Calculated properties

crystal	symmetry	theory	result
Ca$_{5}$GaBi$_{6}$	C2/m, monoclinic	r2SCAN+rVV10	interband ε2 (3 eV) 9.4; interband ε2 (5 eV) 6.7
SrCu$_{2}$Ga$_{3}$	Cmcm, orthorhombic	r²SCAN	interband ε2 (0.5 eV) 35; interband ε2 (0.75 eV) 23; interband ε2 (1 eV) 24; interband ε2 (1.25 eV) 40; interband ε2 (1.5 eV) 36; interband ε2 (2 eV) 29
Ti$_{2}$NbN	R$\bar{3}$m, rhombohedral	r²SCAN	interband ε2 (3 eV) 17; interband ε2 (5 eV) 11
Pd$_{5}$AuH$_{4}$	C2/m, monoclinic	r²SCAN	interband ε2 (0.5 eV) 36; interband ε2 (0.75 eV) 35; interband ε2 (1 eV) 33; interband ε2 (1.25 eV) 29; interband ε2 (1.5 eV) 22; interband ε2 (2 eV) 16
Nb2IrGa3	P63/mmc	r²SCAN	interband ε2 (3 eV) 19; interband ε2 (5 eV) 12
ordered Hf$_{0.5}$Zr$_{2.5}$In$_{2}$	P4/mmm, tetragonal	r²SCAN	interband ε2 (0.5 eV) 47; interband ε2 (0.75 eV) 31; interband ε2 (1 eV) 23; interband ε2 (1.25 eV) 22; interband ε2 (1.5 eV) 23; interband ε2 (2 eV) 17
Sc6As3P2Se	C2/m	r²SCAN	interband ε2 (3 eV) 11; interband ε2 (5 eV) 8.8
CaCuGa$_{5}$	P4/mmm, tetragonal	r²SCAN	interband ε2 (0.5 eV) 76; interband ε2 (0.75 eV) 51; interband ε2 (1 eV) 43; interband ε2 (1.25 eV) 41; interband ε2 (1.5 eV) 36; interband ε2 (2 eV) 30
Ba3Ir4Sn4	I-43m	r²SCAN	interband ε2 (3 eV) 14; interband ε2 (5 eV) 6.1
Pt5Zn4Ga	P4/mmm	r²SCAN	interband ε2 (3 eV) 11; interband ε2 (5 eV) 6.8
FeNiRh$_{2}$	I4/mmm, tetragonal	r²SCAN	interband ε2 (0.5 eV) 125; interband ε2 (0.75 eV) 117; interband ε2 (1 eV) 100; interband ε2 (1.25 eV) 65; interband ε2 (1.5 eV) 51; interband ε2 (2 eV) 37
B2 YAl	-	r²SCAN	interband ε2 (0.5 eV) 2.0; interband ε2 (0.75 eV) 8.2; interband ε2 (1 eV) 13; interband ε2 (1.25 eV) 27; interband ε2 (1.5 eV) 45; interband ε2 (2 eV) 31